Calculated properties

formula  case  functional  remark  result
amorphous SiO2 surface with an OH density of 4.1 nm⁻²  tricarbonyl(trimethylenemethane)ruthenium adsorbed on a full inhibitor layer of pivalic acid (bound by tBuCOOH + OH* → C5H9O2* + H2O; 2.8 per nm²), less one molecule per cell,, 1.45 nm² cell  transition-state theory on ωB97M-V//r2SCAN+rVV10  not checked against measurements; one patch of a glass that a learned potential made; the slab has a lower form; with estimated vibrations  Arrhenius activation energy of molecular desorption (250 °C) 0.64 eV; log10 of the rate constant of molecular desorption in s⁻¹ (150 °C) 9.9; log10 of the rate constant of molecular desorption in s⁻¹ (250 °C) 11.3; log10 of the rate constant of molecular desorption in s⁻¹ (350 °C) 12.3
bare molybdenum(110)  (diisopropylamino)silane adsorbed on a full inhibitor layer of (dimethylamino)trimethylsilane (bound by SiMe3(NMe2) → SiC5H14N* + ½ H2; 2.0 per nm²), less one molecule per cell,, 1.54 nm² cell  transition-state theory on rev-vdW-DF2//r2SCAN+rVV10  not checked against measurements; with estimated vibrations  Arrhenius activation energy of molecular desorption (250 °C) 3.13 eV; log10 of the rate constant of molecular desorption in s⁻¹ (150 °C) -18.6; log10 of the rate constant of molecular desorption in s⁻¹ (250 °C) -11.5; log10 of the rate constant of molecular desorption in s⁻¹ (350 °C) -6.6
amorphous HfO2 surface with an OH density of 6.7 nm⁻²  tetrakis(ethylmethylamido)hafnium adsorbed on a full inhibitor layer of (dimethylamino)trimethylsilane (bound by SiMe3(NMe2) + H* → SiC3H9* + C2H7N; 2.5 per nm²), less one molecule per cell,, 1.19 nm² cell  transition-state theory on HSE06-D3(BJ)//r2SCAN+rVV10  not checked against measurements; crowded by its periodic images; one patch of a glass that a learned potential made; with estimated vibrations  Arrhenius activation energy of molecular desorption (250 °C) 1.30 eV; log10 of the rate constant of molecular desorption in s⁻¹ (150 °C) 5.0; log10 of the rate constant of molecular desorption in s⁻¹ (250 °C) 8.0; log10 of the rate constant of molecular desorption in s⁻¹ (350 °C) 10.0
a-Si3N4 surface bearing 4.3 NH2 groups and 4.3 NH groups per nm²  MoO2Br2 adsorbed on a full inhibitor layer of acetic acid (bound by AcOH + NH2* → C2H3O2* + NH3; 4.3 per nm²), 1.16 nm² cell  transition-state theory on HSE06-D3(BJ)//r2SCAN+rVV10  not checked against measurements; one patch of a glass that a learned potential made; the slab has a lower form; with estimated vibrations  Arrhenius activation energy of molecular desorption (400 °C) 1.15 eV; log10 of the rate constant of molecular desorption in s⁻¹ (250 °C) 6.6; log10 of the rate constant of molecular desorption in s⁻¹ (400 °C) 9.1; log10 of the rate constant of molecular desorption in s⁻¹ (550 °C) 10.6